Relaxed structures from a DFT study of Na in place of Zn at the 180° domain wall on (21-30) in wurtzite ZnO

They can include metastable forms and reference structures, such as a clean host or a free molecule. Learned potentials proposed many of the starting structures, and made any amorphous part.

The defect with the wall at one place (NaO108Zn107, charge -1), relaxed in r2SCAN+rVV10:
216
Lattice="10.3901 0 0 0 8.5351 0 -0.0003 3.0373 28.6637" pbc="T T T"
O 2.885 0.243 0.402
O 8.073 0.247 0.401
Zn 4.914 0.262 0.401
Zn 10.102 0.264 0.415
Zn 2.314 2.049 0.759
O 0.286 2.072 0.77
O 5.477 2.074 0.763
Zn 7.507 2.055 0.757
O 2.879 5.739 1.469
Zn 4.905 5.748 1.477
O 8.07 5.74 1.468
Zn 10.096 5.75 1.484
O 0.302 7.571 1.814
Zn 2.275 7.559 1.784
O 5.495 7.572 1.807
Zn 7.468 7.561 1.784
O 2.894 2.688 2.512
Zn 4.865 2.693 2.499
O 8.088 2.689 2.511
Zn 10.059 2.694 2.503
Zn 2.268 4.515 2.846
Zn 7.462 4.516 2.847
O 0.297 4.516 2.868
O 5.491 4.516 2.865
O 2.888 8.177 3.558
Zn 4.857 8.185 3.561
O 8.082 8.178 3.558
Zn 10.051 8.186 3.565
O 0.29 1.475 3.918
Zn 2.261 1.466 3.912
O 5.485 1.474 3.917
Zn 7.455 1.467 3.912
O 2.887 5.125 4.614
Zn 4.856 5.129 4.62
O 8.081 5.125 4.614
Zn 10.051 5.13 4.621
O 0.29 6.957 4.962
Zn 2.262 6.953 4.957
O 5.484 6.958 4.962
Zn 7.455 6.954 4.958
O 2.887 2.076 5.672
Zn 4.859 2.08 5.677
O 8.081 2.077 5.672
Zn 10.053 2.082 5.677
O 0.29 3.909 6.019
Zn 2.259 3.905 6.014
O 5.485 3.909 6.02
Zn 7.454 3.905 6.016
O 2.888 7.561 6.715
Zn 4.858 7.569 6.722
O 8.082 7.561 6.716
Zn 10.052 7.57 6.719
Zn 2.26 0.849 7.073
O 0.291 0.857 7.074
O 5.486 0.858 7.077
Zn 7.455 0.851 7.075
O 2.896 4.517 7.767
Zn 4.867 4.518 7.789
O 8.089 4.518 7.77
Zn 10.06 4.519 7.786
O 0.298 6.346 8.114
Zn 2.268 6.341 8.132
O 5.492 6.346 8.121
Zn 7.462 6.342 8.134
O 2.9 1.46 8.827
O 8.093 1.462 8.829
Zn 10.066 1.474 8.848
Zn 4.873 1.474 8.853
O 0.283 3.292 9.158
Zn 2.308 3.283 9.153
O 5.476 3.294 9.167
Zn 7.502 3.287 9.16
O 2.885 6.961 9.866
Zn 4.914 6.983 9.875
O 8.071 6.965 9.869
Zn 10.1 6.987 9.862
O 0.287 8.788 10.228
Zn 2.315 8.769 10.232
O 5.479 8.79 10.238
Zn 7.508 8.775 10.239
Zn 0.323 3.909 11.03
O 2.352 3.894 11.009
Zn 5.519 3.91 11.04
O 7.545 3.897 11.016
O 10.141 5.721 11.345
Zn 2.924 5.701 11.382
O 4.949 5.723 11.37
Zn 8.116 5.707 11.391
Zn 0.323 9.401 12.106
O 2.349 9.39 12.082
Zn 5.519 9.398 12.117
O 7.542 9.395 12.088
Zn 2.946 2.677 12.421
O 4.92 2.686 12.421
Zn 8.142 2.682 12.431
O 10.113 2.685 12.406
Zn 0.355 6.346 13.098
O 2.326 6.341 13.108
Zn 5.546 6.339 13.132
O 7.514 6.34 13.118
Zn 2.947 8.165 13.484
O 4.918 8.163 13.479
Zn 8.137 8.166 13.491
O 10.107 8.159 13.457
Zn 0.335 3.299 14.195
O 2.309 3.29 14.168
Zn 5.542 3.297 14.204
O 7.51 3.295 14.181
Zn 2.929 5.117 14.539
O 4.9 5.121 14.519
O 10.105 5.131 14.472
Zn 8.141 5.123 14.555
Zn 0.339 8.756 15.239
O 2.309 8.768 15.228
O 7.5 8.775 15.235
Zn 5.533 8.773 15.26
O 10.094 2.038 15.539
Zn 2.92 2.066 15.59
O 4.893 2.065 15.575
Zn 8.128 2.072 15.608
Zn 0.316 5.723 16.277
O 2.297 5.729 16.277
Zn 5.509 5.735 16.298
O 7.469 5.745 16.276
O 4.878 7.561 16.645
O 10.092 7.559 16.636
Zn 2.905 7.555 16.666
Zn 8.121 7.556 16.665
Zn 0.309 2.683 17.325
O 2.291 2.675 17.334
O 7.462 2.656 17.349
Zn 5.501 2.667 17.36
O 9.996 4.448 17.495
Zn 2.916 4.509 17.708
O 4.906 4.501 17.682
Zn 8.088 4.505 17.704
Zn 0.301 8.171 18.426
O 2.283 8.17 18.412
Zn 5.5 8.171 18.416
O 7.462 8.171 18.398
O 10.086 10.023 18.748
Zn 2.883 10.004 18.77
O 4.858 9.996 18.765
Zn 8.118 9.991 18.768
Na 0.282 5.091 19.46
O 2.475 5.111 19.469
Zn 5.467 5.111 19.472
O 7.458 5.109 19.471
Zn 2.91 6.943 19.824
Zn 8.087 6.948 19.828
O 4.902 6.963 19.832
O 10.001 7.118 19.861
Zn 0.288 10.573 20.547
O 2.276 10.59 20.541
Zn 5.497 10.584 20.527
O 7.46 10.572 20.527
Zn 2.909 3.891 20.878
O 4.902 3.877 20.901
Zn 8.088 3.884 20.883
O 9.998 3.759 21.041
Zn 0.309 7.537 21.585
O 2.291 7.55 21.6
Zn 5.501 7.553 21.594
O 7.462 7.552 21.615
Zn 2.899 9.38 21.943
Zn 8.126 9.376 21.931
O 4.873 9.381 21.959
O 10.087 9.361 22
Zn 5.507 4.502 22.645
Zn 0.313 4.476 22.655
O 2.295 4.495 22.662
O 7.468 4.51 22.669
Zn 2.908 6.325 22.989
O 4.881 6.331 23.014
Zn 8.126 6.328 22.985
O 10.096 6.317 23.026
Zn 0.324 10.001 23.718
O 2.302 9.99 23.726
Zn 5.527 9.993 23.696
O 7.497 9.995 23.711
Zn 2.929 3.283 24.05
Zn 8.137 3.29 24.035
O 4.898 3.282 24.073
O 10.099 3.281 24.124
Zn 5.54 6.944 24.745
Zn 0.339 6.945 24.755
O 2.312 6.94 24.773
O 7.509 6.944 24.768
Zn 2.946 8.764 25.101
O 4.916 8.77 25.124
Zn 8.139 8.771 25.093
O 10.107 8.767 25.142
Zn 0.352 3.905 25.844
O 2.323 3.902 25.83
Zn 5.544 3.897 25.811
O 7.512 3.901 25.821
Zn 2.951 5.726 26.167
O 4.921 5.726 26.175
Zn 8.142 5.725 26.162
O 10.112 5.73 26.191
Zn 0.352 9.389 26.883
O 2.326 9.38 26.881
Zn 5.548 9.388 26.873
O 7.521 9.383 26.877
Zn 2.926 11.201 27.19
O 4.949 11.209 27.216
Zn 8.121 11.207 27.185
O 10.144 11.206 27.236
O 2.351 6.344 27.926
O 7.544 6.348 27.922
Zn 0.323 6.367 27.916
Zn 5.518 6.365 27.904
Zn 2.922 8.155 28.262
O 4.949 8.172 28.285
Zn 8.117 8.158 28.259
O 10.144 8.173 28.295

The defect with the wall at one place (NaO108Zn107, charge -1), relaxed in r2SCAN+rVV10:
216
Lattice="10.3901 0 0 0 8.5351 0 -0.0003 3.0373 28.6637" pbc="T T T"
O 2.84 0.245 0.384
O 8.034 0.242 0.377
Zn 4.866 0.258 0.408
Zn 10.062 0.257 0.398
O 0.244 2.069 0.714
O 5.436 2.071 0.738
Zn 7.461 2.049 0.75
Zn 2.269 2.055 0.759
O 8.036 5.738 1.45
O 2.843 5.743 1.456
Zn 4.865 5.746 1.485
Zn 10.062 5.749 1.474
O 0.272 7.568 1.774
Zn 2.243 7.565 1.799
O 5.465 7.569 1.789
Zn 7.439 7.561 1.789
O 2.871 2.688 2.487
Zn 4.839 2.687 2.5
O 8.059 2.689 2.477
Zn 10.03 2.694 2.466
O 0.278 4.507 2.825
O 5.467 4.511 2.848
Zn 2.248 4.514 2.859
Zn 7.438 4.513 2.852
O 2.875 8.178 3.549
O 8.076 8.173 3.536
Zn 4.843 8.18 3.572
Zn 10.05 8.182 3.563
O 0.28 1.479 3.84
Zn 2.244 1.471 3.924
O 5.485 1.469 3.887
Zn 7.455 1.465 3.907
O 2.885 5.123 4.603
Zn 4.852 5.121 4.628
O 8.076 5.116 4.596
Zn 10.047 5.104 4.607
O 0.291 6.921 4.907
O 5.492 6.948 4.943
Zn 7.465 6.949 4.958
Zn 2.257 6.956 4.977
O 2.916 2.093 5.644
O 8.088 2.077 5.645
Zn 10.069 2.071 5.644
Zn 4.876 2.082 5.666
O 0.293 3.907 6.004
Zn 2.264 3.904 6.033
O 5.507 3.909 6.013
Zn 7.48 3.902 6.033
O 2.923 7.539 6.716
Zn 4.884 7.55 6.728
O 8.094 7.558 6.701
Zn 10.076 7.566 6.692
O 0.389 0.795 6.861
O 5.479 0.849 7.049
Zn 2.297 0.852 7.071
Zn 7.47 0.856 7.075
O 2.923 4.519 7.766
Zn 4.885 4.519 7.783
O 8.102 4.517 7.779
Zn 10.084 4.52 7.793
Zn 2.267 6.338 8.135
O 5.527 6.343 8.132
O 0.3 6.371 8.115
Zn 7.502 6.352 8.137
Na 10.104 1.438 8.828
O 2.927 1.457 8.838
Zn 4.918 1.458 8.839
O 7.911 1.459 8.836
Zn 2.298 3.296 9.195
O 5.483 3.31 9.198
Zn 7.475 3.29 9.191
O 0.384 3.466 9.227
O 2.925 6.92 9.894
Zn 4.888 6.932 9.894
O 8.109 6.938 9.907
Zn 10.097 6.921 9.914
Zn 2.297 8.766 10.249
Zn 7.476 8.773 10.244
O 5.484 8.759 10.267
O 0.387 8.641 10.408
O 2.923 3.9 10.981
Zn 4.884 3.9 10.96
O 8.094 3.898 10.966
Zn 10.076 3.885 10.952
Zn 2.26 5.723 11.296
O 5.512 5.728 11.325
Zn 7.486 5.727 11.309
O 0.299 5.708 11.365
O 2.917 9.393 12.035
Zn 4.878 9.385 12.011
O 8.09 9.377 12.028
Zn 10.072 9.358 12.021
O 0.289 2.665 12.392
Zn 2.259 2.676 12.351
O 5.505 2.678 12.379
Zn 7.477 2.672 12.355
O 2.888 6.342 13.077
Zn 4.858 6.34 13.062
O 8.084 6.337 13.091
Zn 10.061 6.348 13.084
Zn 2.248 8.172 13.4
O 5.487 8.164 13.438
Zn 7.456 8.165 13.415
O 0.287 8.163 13.489
O 2.877 3.291 14.134
Zn 4.846 3.291 14.11
O 8.074 3.287 14.138
Zn 10.046 3.292 14.121
O 0.278 5.114 14.507
Zn 2.246 5.118 14.459
O 5.469 5.117 14.489
Zn 7.44 5.111 14.467
O 2.873 8.783 15.186
Zn 4.842 8.779 15.176
O 8.062 8.784 15.196
Zn 10.034 8.787 15.209
Zn 2.243 2.072 15.527
O 5.464 2.073 15.54
Zn 7.435 2.073 15.532
O 0.273 2.078 15.557
O 2.865 5.731 16.243
Zn 4.837 5.735 16.238
O 8.059 5.727 16.246
Zn 10.033 5.736 16.249
Zn 7.459 7.548 16.555
O 0.241 7.553 16.602
Zn 2.264 7.554 16.55
O 5.436 7.556 16.582
O 2.841 2.695 17.288
Zn 4.867 2.712 17.269
O 8.034 2.691 17.292
Zn 10.063 2.714 17.281
Zn 2.268 4.505 17.624
Zn 7.463 4.502 17.628
O 0.241 4.52 17.66
O 5.436 4.519 17.65
Zn 0.284 8.183 18.444
O 2.312 8.166 18.43
Zn 5.471 8.182 18.43
O 7.5 8.162 18.431
Zn 2.879 9.974 18.787
O 4.908 9.993 18.792
Zn 8.071 9.969 18.789
O 10.1 9.991 18.799
Zn 0.289 5.134 19.513
O 2.316 5.124 19.497
Zn 5.48 5.132 19.506
O 7.507 5.123 19.498
Zn 2.917 6.945 19.813
Zn 8.111 6.943 19.814
O 4.891 6.956 19.837
O 10.084 6.955 19.844
Zn 0.326 10.614 20.533
O 2.297 10.608 20.541
Zn 5.52 10.612 20.529
O 7.491 10.607 20.541
Zn 2.923 3.9 20.877
O 4.894 3.901 20.895
Zn 8.117 3.899 20.876
O 10.089 3.901 20.898
Zn 0.334 7.57 21.595
O 2.303 7.562 21.588
Zn 5.528 7.569 21.591
O 7.497 7.561 21.588
Zn 2.93 9.386 21.942
O 4.9 9.394 21.947
Zn 8.124 9.385 21.942
O 10.095 9.394 21.949
O 2.304 4.51 22.645
O 7.498 4.509 22.644
Zn 0.334 4.515 22.651
Zn 5.529 4.514 22.65
Zn 2.93 6.339 22.988
O 4.901 6.343 22.993
Zn 8.123 6.338 22.987
O 10.095 6.342 22.992
Zn 0.332 10.001 23.708
O 2.304 9.996 23.703
Zn 5.526 10 23.708
O 7.498 9.996 23.702
Zn 2.931 3.29 24.046
Zn 8.126 3.289 24.044
O 10.095 3.294 24.049
O 4.901 3.294 24.051
O 2.303 6.946 24.747
O 7.497 6.945 24.746
Zn 0.333 6.955 24.75
Zn 5.527 6.954 24.753
Zn 2.93 8.771 25.106
O 4.899 8.778 25.108
Zn 8.125 8.769 25.104
O 10.094 8.778 25.105
Zn 0.325 3.904 25.817
O 2.296 3.903 25.801
Zn 5.518 3.903 25.82
O 7.49 3.902 25.798
O 10.087 5.731 26.146
Zn 2.923 5.727 26.165
O 4.893 5.731 26.152
Zn 8.116 5.726 26.163
Zn 0.319 9.394 26.879
O 2.292 9.383 26.86
Zn 5.512 9.394 26.884
O 7.485 9.38 26.858
Zn 2.882 11.207 27.191
O 4.909 11.214 27.198
Zn 8.077 11.203 27.184
O 10.102 11.213 27.189
O 2.314 6.35 27.901
O 7.5 6.346 27.897
Zn 0.285 6.372 27.894
Zn 5.471 6.368 27.907
Zn 2.876 8.16 28.27
O 4.906 8.175 28.27
Zn 8.07 8.154 28.264
O 10.098 8.174 28.26

The defect with the wall at one place (NaO108Zn107, charge -1), relaxed in r2SCAN+rVV10:
216
Lattice="10.3901 0 0 0 8.5351 0 -0.0003 3.0373 28.6637" pbc="T T T"
O 2.869 0.245 0.385
O 8.062 0.245 0.385
Zn 4.897 0.266 0.4
Zn 10.09 0.268 0.4
O 0.27 2.077 0.752
Zn 2.298 2.052 0.757
O 5.464 2.077 0.752
Zn 7.492 2.052 0.758
O 2.863 5.741 1.454
O 8.055 5.74 1.455
Zn 4.888 5.752 1.477
Zn 10.081 5.754 1.474
O 0.287 7.575 1.792
Zn 2.26 7.561 1.78
O 5.481 7.575 1.794
Zn 7.454 7.562 1.782
O 2.881 2.689 2.498
Zn 4.852 2.694 2.499
O 8.075 2.689 2.5
Zn 10.046 2.695 2.497
O 0.284 4.519 2.845
Zn 2.255 4.517 2.843
Zn 7.449 4.517 2.845
O 5.478 4.518 2.852
O 2.876 8.177 3.543
O 8.069 8.177 3.545
Zn 4.845 8.185 3.561
Zn 10.039 8.187 3.557
O 0.279 1.474 3.899
Zn 2.249 1.466 3.91
O 5.474 1.474 3.904
Zn 7.444 1.467 3.914
O 2.877 5.128 4.598
Zn 4.845 5.131 4.618
O 8.069 5.128 4.602
Zn 10.039 5.136 4.607
O 0.279 6.961 4.945
Zn 2.251 6.956 4.956
O 5.473 6.959 4.952
Zn 7.445 6.957 4.96
O 2.878 2.074 5.659
Zn 4.85 2.077 5.678
O 8.072 2.075 5.664
Zn 10.045 2.078 5.672
O 0.282 3.908 5.982
Zn 2.25 3.904 6.008
O 5.477 3.907 6.002
Zn 7.445 3.905 6.013
O 2.88 7.562 6.705
Zn 4.85 7.568 6.725
O 8.073 7.562 6.71
Zn 10.044 7.572 6.717
O 0.279 0.858 7.06
Zn 2.247 0.851 7.075
O 5.484 0.855 7.065
Zn 7.454 0.854 7.086
O 2.894 4.52 7.746
Zn 4.863 4.516 7.78
O 8.076 4.516 7.76
Zn 10.049 4.515 7.756
O 0.288 6.336 8.092
Zn 2.258 6.338 8.128
O 5.485 6.343 8.114
Zn 7.457 6.343 8.14
O 2.9 1.459 8.814
O 8.085 1.464 8.836
Zn 4.871 1.467 8.851
Zn 10.063 1.477 8.859
O 0.295 3.295 9.102
Zn 2.311 3.286 9.146
O 5.464 3.29 9.151
Zn 7.495 3.291 9.17
O 2.871 6.95 9.858
Zn 4.896 6.966 9.876
O 8.067 6.964 9.868
Zn 10.097 6.96 9.857
O 0.3 8.754 10.184
Zn 2.316 8.765 10.225
O 5.465 8.774 10.226
Zn 7.499 8.772 10.251
Zn 0.298 3.905 10.996
O 2.338 3.896 10.995
Zn 5.485 3.913 11.031
O 7.495 3.921 11.01
Zn 2.881 5.706 11.396
O 4.909 5.722 11.378
Zn 8.109 5.708 11.402
O 10.135 5.724 11.362
Zn 0.296 9.389 12.068
O 2.336 9.385 12.071
Zn 5.479 9.378 12.113
O 7.488 9.372 12.102
O 10.008 2.615 12.195
Zn 2.927 2.68 12.419
O 4.917 2.673 12.403
Zn 8.1 2.674 12.414
Zn 0.316 6.342 13.141
O 2.296 6.341 13.13
Zn 5.517 6.342 13.13
O 7.479 6.347 13.119
Zn 2.895 8.174 13.49
O 4.87 8.159 13.493
Zn 8.133 8.163 13.492
O 10.101 8.19 13.472
Na 0.291 3.261 14.17
O 2.485 3.283 14.185
Zn 5.484 3.284 14.194
O 7.473 3.281 14.19
Zn 2.924 5.111 14.543
O 4.916 5.134 14.549
Zn 8.1 5.117 14.55
O 10.013 5.288 14.576
Zn 0.302 8.744 15.273
O 7.471 8.742 15.253
O 2.286 8.761 15.262
Zn 5.51 8.755 15.254
O 4.91 2.047 15.619
Zn 2.916 2.063 15.594
Zn 8.096 2.055 15.603
O 10.008 1.931 15.755
Zn 0.317 5.705 16.302
O 2.299 5.72 16.316
Zn 5.508 5.722 16.313
O 7.47 5.722 16.334
Zn 2.905 7.55 16.663
O 4.879 7.549 16.679
Zn 8.132 7.545 16.653
O 10.093 7.528 16.717
Zn 0.317 2.646 17.373
O 2.299 2.664 17.381
Zn 5.51 2.672 17.365
O 7.472 2.679 17.389
Zn 2.911 4.495 17.707
O 4.883 4.5 17.731
Zn 8.129 4.498 17.704
O 10.099 4.487 17.742
Zn 0.327 8.171 18.434
O 2.303 8.162 18.442
Zn 5.529 8.164 18.413
O 7.498 8.166 18.43
Zn 2.926 9.989 18.775
O 4.897 9.986 18.793
Zn 8.134 9.995 18.761
O 10.098 9.986 18.843
Zn 0.336 5.115 19.473
O 2.31 5.115 19.489
Zn 5.537 5.114 19.464
O 7.507 5.117 19.485
Zn 2.939 6.94 19.824
O 4.912 6.941 19.84
Zn 8.134 6.946 19.817
O 10.104 6.939 19.858
Zn 5.541 10.602 20.529
O 7.51 10.603 20.546
Zn 0.349 10.61 20.561
O 2.321 10.605 20.556
Zn 2.948 3.899 20.877
O 4.918 3.897 20.893
Zn 8.14 3.896 20.872
O 10.11 3.903 20.908
Zn 0.35 7.559 21.591
O 2.323 7.556 21.601
Zn 5.547 7.556 21.581
O 7.517 7.557 21.596
Zn 2.953 9.382 21.941
Zn 8.146 9.384 21.934
O 4.923 9.383 21.955
O 10.116 9.382 21.975
Zn 0.356 4.515 22.646
Zn 5.551 4.51 22.636
O 7.522 4.51 22.648
O 2.328 4.51 22.651
Zn 2.955 6.336 22.992
O 4.926 6.338 23.003
Zn 8.149 6.337 22.988
O 10.12 6.34 23.013
Zn 0.359 9.998 23.715
O 2.331 9.995 23.713
Zn 5.553 9.997 23.701
O 7.525 9.995 23.709
Zn 2.96 3.288 24.04
Zn 8.154 3.289 24.037
O 4.929 3.292 24.055
O 10.124 3.293 24.061
O 2.332 6.945 24.761
O 7.526 6.945 24.758
Zn 0.361 6.954 24.757
Zn 5.556 6.952 24.75
Zn 2.962 8.769 25.103
O 4.931 8.777 25.117
Zn 8.155 8.77 25.1
O 10.124 8.776 25.125
Zn 0.356 3.905 25.815
O 2.328 3.903 25.805
Zn 5.551 3.903 25.81
O 7.523 3.903 25.804
Zn 2.955 5.725 26.165
O 4.926 5.73 26.164
Zn 8.149 5.726 26.164
O 10.12 5.73 26.168
Zn 0.352 9.397 26.884
O 2.325 9.383 26.868
Zn 5.546 9.396 26.879
O 7.519 9.383 26.866
Zn 2.92 11.206 27.182
O 4.945 11.217 27.204
Zn 8.114 11.206 27.182
O 10.139 11.217 27.206
O 2.342 6.345 27.911
O 7.537 6.344 27.911
Zn 0.314 6.37 27.907
Zn 5.509 6.368 27.905
Zn 2.911 8.155 28.259
O 4.94 8.176 28.274
Zn 8.104 8.155 28.259
O 10.132 8.176 28.274

The defect with the wall at one place (NaO108Zn107, charge -1), relaxed in r2SCAN+rVV10:
216
Lattice="10.3901 0 0 0 8.5351 0 -0.0003 3.0373 28.6637" pbc="T T T"
O 2.862 0.243 0.385
O 8.055 0.244 0.385
Zn 4.89 0.265 0.4
Zn 10.083 0.267 0.402
O 0.263 2.076 0.749
O 5.457 2.076 0.749
Zn 2.291 2.05 0.753
Zn 7.485 2.051 0.753
O 2.854 5.739 1.454
O 8.047 5.739 1.453
Zn 4.879 5.751 1.477
Zn 10.073 5.753 1.476
O 0.279 7.574 1.793
Zn 2.252 7.56 1.78
O 5.473 7.574 1.794
Zn 7.446 7.56 1.78
O 2.872 2.69 2.494
Zn 4.842 2.695 2.495
O 8.066 2.69 2.494
Zn 10.037 2.697 2.493
O 0.275 4.519 2.848
Zn 2.246 4.517 2.846
Zn 7.44 4.517 2.845
O 5.468 4.518 2.853
O 2.866 8.176 3.543
O 8.06 8.177 3.543
Zn 4.835 8.184 3.561
Zn 10.03 8.185 3.558
O 0.269 1.474 3.893
Zn 2.239 1.466 3.904
O 5.464 1.475 3.898
Zn 7.434 1.467 3.906
O 2.866 5.128 4.6
Zn 4.835 5.133 4.619
O 8.059 5.129 4.599
Zn 10.029 5.136 4.61
O 0.269 6.961 4.947
Zn 2.241 6.956 4.959
O 5.463 6.96 4.953
Zn 7.435 6.958 4.961
O 2.867 2.077 5.65
Zn 4.838 2.08 5.668
O 8.06 2.08 5.652
Zn 10.032 2.081 5.663
O 0.272 3.908 5.987
Zn 2.241 3.905 6.016
O 5.463 3.908 6.005
Zn 7.433 3.908 6.014
O 2.869 7.563 6.709
Zn 4.841 7.568 6.729
O 8.063 7.567 6.71
Zn 10.036 7.571 6.724
O 0.27 0.863 7.051
Zn 2.239 0.857 7.067
O 5.471 0.861 7.057
Zn 7.442 0.861 7.075
O 2.873 4.512 7.758
Zn 4.84 4.521 7.778
O 8.063 4.518 7.755
Zn 10.033 4.52 7.754
O 0.273 6.34 8.1
Zn 2.242 6.335 8.126
O 5.472 6.345 8.115
Zn 7.442 6.344 8.132
O 2.884 1.469 8.805
Zn 4.854 1.47 8.839
O 8.077 1.474 8.818
Zn 10.053 1.47 8.846
O 0.286 3.302 9.127
Zn 2.252 3.293 9.192
O 5.476 3.296 9.16
Zn 7.448 3.3 9.19
O 2.887 6.934 9.87
Zn 10.053 6.944 9.893
Zn 4.857 6.958 9.901
O 8.077 6.96 9.875
O 0.293 8.75 10.17
Zn 2.309 8.764 10.202
O 5.459 8.778 10.209
Zn 7.492 8.786 10.225
O 2.882 3.906 10.913
Zn 4.912 3.928 10.93
O 8.016 3.942 10.915
Zn 10.069 3.933 10.895
O 0.275 5.734 11.272
Zn 2.302 5.71 11.293
O 5.445 5.747 11.29
Zn 7.479 5.745 11.297
Zn 0.311 9.387 12.055
O 2.352 9.377 12.051
Zn 5.491 9.385 12.095
O 7.502 9.371 12.081
O 10.063 2.606 12.25
Zn 2.912 2.655 12.448
O 4.963 2.671 12.415
Zn 8.108 2.654 12.444
O 2.334 6.339 13.141
O 7.495 6.358 13.145
Zn 0.298 6.343 13.161
Zn 5.484 6.352 13.17
Zn 2.903 8.168 13.479
O 4.879 8.172 13.487
Zn 8.145 8.164 13.479
O 10.113 8.188 13.464
Na 0.308 3.27 14.191
O 2.493 3.278 14.193
Zn 5.503 3.283 14.191
O 7.491 3.282 14.195
Zn 2.93 5.108 14.539
Zn 8.11 5.122 14.542
O 4.921 5.127 14.559
O 10.023 5.285 14.583
O 7.484 8.748 15.245
Zn 5.525 8.762 15.25
Zn 0.313 8.748 15.266
O 2.297 8.762 15.254
Zn 2.932 2.058 15.601
O 4.923 2.051 15.622
Zn 8.113 2.054 15.61
O 10.022 1.929 15.761
Zn 0.329 5.708 16.309
O 2.309 5.718 16.318
Zn 5.52 5.722 16.32
O 7.48 5.721 16.334
Zn 8.14 7.545 16.645
Zn 2.914 7.549 16.655
O 10.101 7.53 16.712
O 4.889 7.551 16.672
Zn 0.326 2.643 17.379
O 2.308 2.663 17.384
Zn 5.52 2.672 17.368
O 7.481 2.68 17.392
Zn 2.919 4.495 17.708
O 4.891 4.5 17.735
Zn 8.138 4.499 17.705
O 10.108 4.486 17.744
Zn 0.333 8.169 18.431
O 2.31 8.16 18.438
Zn 5.535 8.162 18.41
O 7.505 8.165 18.425
Zn 2.933 9.987 18.777
O 4.904 9.985 18.795
Zn 8.14 9.993 18.763
O 10.105 9.982 18.846
Zn 0.342 5.112 19.476
O 2.315 5.113 19.491
Zn 5.542 5.113 19.467
O 7.513 5.116 19.487
Zn 2.944 6.941 19.822
O 4.917 6.941 19.839
Zn 8.139 6.946 19.814
O 10.109 6.938 19.856
Zn 5.545 10.6 20.53
O 7.514 10.601 20.548
Zn 0.353 10.607 20.563
O 2.326 10.602 20.558
Zn 2.951 3.897 20.878
O 4.922 3.895 20.895
Zn 8.144 3.895 20.873
O 10.115 3.9 20.91
Zn 0.353 7.557 21.591
O 2.327 7.554 21.599
Zn 5.55 7.555 21.58
O 7.52 7.555 21.595
Zn 2.955 9.379 21.943
Zn 8.148 9.382 21.936
O 4.926 9.381 21.957
O 10.119 9.379 21.977
Zn 0.358 4.513 22.648
Zn 5.553 4.508 22.638
O 7.524 4.508 22.649
O 2.33 4.508 22.653
Zn 2.957 6.335 22.991
O 4.928 6.336 23.003
Zn 8.151 6.335 22.986
O 10.121 6.338 23.013
Zn 0.359 9.997 23.717
O 2.332 9.992 23.715
Zn 5.554 9.995 23.703
O 7.525 9.993 23.71
Zn 2.96 3.286 24.041
Zn 8.154 3.286 24.038
O 4.929 3.29 24.056
O 10.124 3.292 24.063
Zn 5.556 6.951 24.749
O 2.331 6.943 24.76
O 7.525 6.943 24.757
Zn 0.36 6.952 24.757
Zn 2.961 8.767 25.105
O 4.929 8.775 25.118
Zn 8.154 8.768 25.101
O 10.123 8.774 25.127
Zn 0.354 3.903 25.817
O 2.326 3.901 25.806
Zn 5.549 3.902 25.812
O 7.52 3.901 25.804
Zn 2.953 5.723 26.164
O 4.923 5.729 26.162
Zn 8.147 5.724 26.162
O 10.117 5.729 26.166
Zn 0.348 9.395 26.886
O 2.322 9.381 26.868
Zn 5.543 9.394 26.88
O 7.516 9.381 26.866
Zn 2.916 11.204 27.183
O 4.941 11.216 27.205
Zn 8.11 11.204 27.182
O 10.135 11.216 27.207
O 2.338 6.343 27.909
O 7.532 6.343 27.907
Zn 0.309 6.369 27.906
Zn 5.503 6.369 27.903
Zn 2.906 8.153 28.261
O 4.934 8.176 28.275
Zn 8.099 8.153 28.258
O 10.127 8.175 28.276
